First-principles data

triclinic KHg (P1̄) (+3% biaxial strain in the (001) plane) was studied in DFT (PBEsol), where its average DOS within approximately ±0.2 eV of the Fermi level equals 0.471 states/eV per atom, its strain energy equals 3.600 meV/atom and its average of the two in-plane principal stresses (tension taken as positive) equals 0.515 GPa.
Within PBE+D3, rhombohedral Ag₂SeP (R3̄m) is found to have an average DOS within approximately ±0.2 eV of the Fermi level of 0.496 states/eV per atom and a mean Fermi speed of 7.221 10⁵ m/s.